Calculated properties

A surface O atom (bonded to H and 2 Al, and to Hf of the adsorbate; donating an H bond to O; 1.4 Å below the adsorbate-free surface's top heavy atom) beside intact adsorbed HfF4 on amorphous Al2O3 bearing 7.2 OH groups per square nanometer (areal coverage of 0.90 per square nanometer) was studied in r²SCAN+rVV10 (remark: one small patch, and a learned potential made the glass; the surface is metastable, as it has a lower form; a bond of the surface opens), where its interatomic distance between bonded O and H atoms equals 1.00 angstrom, its length of the shortest oxygen–aluminum bond equals 1.84 angstrom, its longest O-Al bond distance equals 1.93 angstrom, its distance from surface O to the bonded Hf atom of the adsorbate equals 2.35 angstrom and its r(H···O) as hydrogen-bond donor equals 1.73 angstrom. the clean m-HfO2(-111) surface with an adsorbed Al_5 cluster (energetically preferred flat adsorption geometry) was studied in r²SCAN+rVV10 (remark: the flat form isn't level), where its shortest intracluster Al–Al distance equals 2.50 angstrom, its distance to the nearest surface O atom equals 1.79 angstrom, its Bader charge transfer from the cluster to the support (positive when the cluster loses electrons) equals 1.28 e, its sum of the Hirshfeld spin moments of the cluster atoms equals 0.5 μ_B and its binding energy of the cluster to the surface, relative to the free cluster in the same frozen geometry (positive if bound) equals 5.45 eV. Within r²SCAN+rVV10, the band of the antisymmetric deformation of CH3 bonded to N (8 modes per cell) at the reacting site after the step N-H* + HfCp(NMe2)3 → N-Hf(C5H5)(NMe2)2* + HNMe2 on β-Si3N4(0001) (NH2: 6.0 nm⁻², NH: 6.0 nm⁻²) (1.5 nm² per periodic cell) (remark: such values missed their lab check in r2SCAN+rVV10; the product may have lower forms) is found to have a minimum harmonic wavenumber among the band's modes of 1457 cm^-1, a harmonic frequency ω of the band's highest-frequency mode of 1503 cm^-1, a harmonic IR band position for out-of-plane polarization of 1494 cm^-1 and an infrared absorption wavenumber (harmonic approx., in-plane field) of 1479 cm^-1. Within HSE06 ΔSCF on r²SCAN geometries, C_i in low quartz (SiO2) (charge -2, atom: Si with 3 O at 1.64 to 1.67 Å and 1 C at 1.75 Å, 1.8 Å from the defect) (remark: such values missed their lab check; the frozen core may make Si's shifts 10 to 20% too large) is found to have a ΔE_B(Si 2p) relative to the perfect crystal of -3.36 eV. Within PBE0-D3(BJ), the gas-phase reaction Ru(dmamp)2 → Ru(dmamp) + dmamp (dmamp: 1-dimethylamino-2-methyl-2-propoxo) is found to have a Ru-O bond length to the leaving ligand in the reactant of 1.963 angstrom, a Ru-N bond length to the leaving ligand in the reactant of 2.124 angstrom, a sum of Wiberg-Mayer bond orders to the leaving ligand of 0.98, a Bader charge of the leaving ligand in the reactant of -0.52 e and a D_e to unrelaxed fragments of 551 kJ mol⁻¹. the gas-phase EI fragmentation pathway FeOBr + e⁻ → FeBr + O⁺ + 2e⁻ was studied in r²SCAN-D4//ωB97X-D3(BJ) (remark: not checked against measurements; a ground state's spin is unsure), where its thermochemical threshold E_th(0 K) equals 18.80 eV. Within ωB97M-V//ωB97X-D3(BJ), the abstraction MoO2Cl2(g) + SiCl3(g) → MoO2Cl(g) + SiCl4(g) is found to have a ratio of the Eckart tunneling-corrected to the uncorrected rate constant for the highest TS at 100 °C of 1, a ratio of the Eckart tunneling-corrected to the uncorrected rate constant for the highest TS at 200 °C of 1, a ratio of the Eckart tunneling-corrected to the uncorrected rate constant for the highest TS at 300 °C of 1 and a ratio of the Eckart tunneling-corrected to the uncorrected rate constant for the highest TS at 400 °C of 1. As_i in Al7BN8 in Cm, #8 (ordered alloy) was studied in r2SCAN, where its QTAIM charge of the As atom with the defect in the +3 charge state equals 1.40 e, its QTAIM charge of the As atom with the defect in the +2 charge state equals 0.93 e, its QTAIM charge of the As atom with the defect in the +1 charge state equals 0.62 e, its QTAIM charge of the As atom with the defect in the 0 charge state equals -0.07 e, its QTAIM charge of the As atom with the defect in the -1 charge state equals -0.61 e and its QTAIM charge of the As atom with the defect in the -2 charge state equals -0.93 e. Within PBEsol, a nearest-neighbor Pd_Co–V_Co pair in CaF2-type CoSi2 (lowest-energy state along the hop path) (remark: not checked against measurements) is found to have a relaxation volume of 3.1 Å3. Within PBEsol ΔSCF on HSE06 geometries, an O atom (bonded to 3 Si at 1.76 to 1.88 Å; 2.6 Å from the defect's centre; 1.6 Å into the Si from the interface) at interstitial H (charge +1; 0.5 Å into the amorphous SiO2 from the interface) in a stack of model 3 of the SiO2/Si(001) interface (remark: atoms' shifts narrowly missed their lab check; one small model of the interface; includes a wider rearrangement of the stack; a final state kept from drawing electrons into an empty level; includes this model's interface dipole) is found to have an oxygen 1s binding energy minus its average over the interior of the amorphous SiO2 lacking the defect of 0.38 eV, an initial-state part of ΔE_B(O 1s) w.r.t. the mean E_B of interior sites in amorphous SiO2 with the defect absent of 2.22 eV and a final-state contribution to the O 1s core-level shift relative to the mean line inside defect-free amorphous SiO2 of -1.84 eV. Within HSE06 on r²SCAN geometries, a Zn atom (bonded to 5 O; 3.51 Å from the defect) at an O vacancy holding one H (charge -1; as H on metal; the missing O was bonded to 1 In, 1 Ga and 2 Zn; nearest metals Ga at 1.9 Å, Zn at 2.0 Å, Zn at 2.3 Å, In at 2.9 Å and Zn at 3.5 Å) in a-In–Ga–Zn–O with cation ratio In:Ga:Zn = 1:3:6 (remark: such values missed their lab check; a learned potential made the glass; it may ionize in a larger cell; metals trap two of the electrons, and in HSE06 such forms are almost never as stable as charge +1) is found to have a zinc-67 quadrupolar coupling C_Q of -18.4 MHz. A C atom (bonded to H and 2 N; C-N 1.32 to 1.33 Å) of intact adsorbed 1,2,4-triazole on Ru(0001) with a quarter monolayer of atomic oxygen adsorbed at hcp hollows in a (2×2) arrangement (areal coverage of 0.99 per square nanometer) was studied in r²SCAN ΔSCF on r²SCAN+rVV10 geometries (remark: its lab check passed, but had no case like this), where its C 1s binding energy (referenced to the Fermi level, calibrated to one measured line) equals 286.12 eV. Within r2SCAN, an In atom (bonded to 5 O; 3.54 Å from the defect) at interstitial H (charge -1; as a hydroxyl; nearest metals In at 2.6 Å, In at 2.7 Å, In at 2.7 Å, In at 3.2 Å and In at 3.2 Å) in amorphous form of In2O3 (remark: not checked against measurements; a learned potential made the glass; it may ionize in a larger cell; metals trap two of the electrons, and in HSE06 such forms are almost never as stable as charge +1; includes a lasting rearrangement of the glass; without the cell's charged background, about 0.2 eV higher per unit of positive charge; with the core hole its sign may differ) is found to have an initial-state In 1s core-level shift (CLS) from the mean In binding energy in the defect-free film of -0.19 eV and an initial-state indium 1s core-electron binding energy minus that of the same atom without the defect of 0.10 eV. Within r²SCAN+rVV10, tetrakis(ethylmethylamido)hafnium adsorbed on a full inhibitor layer of (dimethylamino)trimethylsilane (bound by SiMe3(NMe2) → SiC5H14N* + ½ H2; 2.0 per nm²) on clean tungsten (110) surface (in-plane cell area 1.48 nm²) (remark: not checked against measurements) is found to have an adsorption energy for molecular (undissociated) adsorption, negative if favorable of -0.78 eV. A Ga atom (bonded to 4 O at 1.80 to 1.89 Å) in a-In–Ga–Zn–O with cation ratio In:Ga:Zn = 2:1:1 (defect-free quenched configuration #3) was studied in LAK on r²SCAN geometries (remark: such values missed their lab check; a learned potential made the glass), where its nuclear quadrupole coupling constant C_Q of ⁷¹Ga equals 18.4 MHz. Within r²SCAN+rVV10//rev-vdW-DF2, adsorbed H2 on N/Ti-terminated TiN(100) (remark: the same calculation in rev-vdW-DF2 missed its lab check) is found to have a binding energy to the surface (negative if bound) of -0.17 eV. (0001)-oriented wurtzite Al0.67Sc0.33N between shorted (111)-oriented platinum electrodes (8 cation planes thick, ordered alloy with zigzag chains of the rarer cation, fcc Pt strained to fit the film, single domain, with 1 N added for each outermost cation at its top interface, polarized toward the top interface, planes counted from the interface that the polarization points away from) was studied in r²SCAN+rVV10 (remark: not checked against measurements), where its polar cation–anion off-centring along the film normal in cation layer 1 equals 0.43 angstrom, its polar cation–anion off-centring along the film normal in cation layer 2 equals 0.51 angstrom, its polar cation–anion off-centring along the film normal in cation layer 3 equals 0.50 angstrom, its polar cation–anion off-centring along the film normal in cation layer 4 equals 0.50 angstrom, its polar cation–anion off-centring along the film normal in cation layer 5 equals 0.50 angstrom and its polar cation–anion off-centring along the film normal in cation layer 6 equals 0.49 angstrom. Within r²SCAN+rVV10, the removal of one surface atom as GaBr3(g) on InGaZnO4 (amorphous, initially bare) after HBr adsorption to a surface coverage of 6.0 per square nanometer (1.16 nm² slab cell) (remark: not checked against measurements; a rebuilt layer, which a real surface needn't reach; an upper bound; one patch of a glass that a learned potential made) is found to have a removal energy of the most easily removed site found, with surface species providing any ligands of 3.76 eV. the abstraction SiCl4(g) + CH3(g) → SiCl3(g) + CH3Cl(g) was studied in ωB97M-V//ωB97X-D3(BJ), where its ratio of the Eckart tunneling-corrected to the uncorrected rate constant for the highest TS at 100 °C equals 1.1, its ratio of the Eckart tunneling-corrected to the uncorrected rate constant for the highest TS at 200 °C equals 1.1, its ratio of the Eckart tunneling-corrected to the uncorrected rate constant for the highest TS at 300 °C equals 1 and its ratio of the Eckart tunneling-corrected to the uncorrected rate constant for the highest TS at 400 °C equals 1. gaseous Si(NMe2)(OEt) (name: (dimethylamido)(ethoxo)silicon) was studied in ωB97X-D3(BJ), where its internuclear separation R(Si–N) equals 1.710 angstrom, its internuclear separation R(Si–O) equals 1.663 angstrom and its N–Si–O angle equals 100 deg. The reaction PCl3(g) → PCl2* + Cl* (dissociative adsorption; the two halves go to opposite ends of two neighbouring dimers) at whichever two nearby dimer atoms give the lowest path (bare Si and bare Si) on clean Si(001)-(2×1) surface (in-plane supercell area 2.36 nm²) was studied in rev-vdW-DF2//r²SCAN+rVV10 (remark: not checked against measurements), where its adsorption energy of the reactant before it reacts (negative values mean binding) equals -0.82 eV, its reaction energy relative to the separated reactants equals -2.66 eV and its reaction energy at the most stable site found, from separated reactants to product equals -2.88 eV. rutile-phase TiO2 containing 2 Al in place of Ti and 1 vacant O site per 8 formula units (most energetically favorable configuration examined, (110) film epitaxially constrained to the SnO2 lattice, symmetry P1) was studied in DD-PBE0 on r²SCAN+rVV10 geometries (remark: not checked against measurements), where its theoretical band gap E_g equals 4.05 eV. Within HSE06 on r²SCAN+rVV10 geometries, ZB ZnO containing 75% magnesium (cation basis) (0 GPa, Mg36Zn12O48 quasirandom supercell, single configuration) (remark: not checked against measurements) is found to have a total energy relative to the wurtzite structure of 55.5 meV per formula unit. Within rev-vdW-DF2//r²SCAN+rVV10, trimethylindium adsorbed on clean molybdenum (110) surface (in-plane cell area 1.12 nm²) (remark: this method missed its lab check on desorption) is found to have an adsorption energy for molecular (undissociated) adsorption, negative if favorable of -0.56 eV.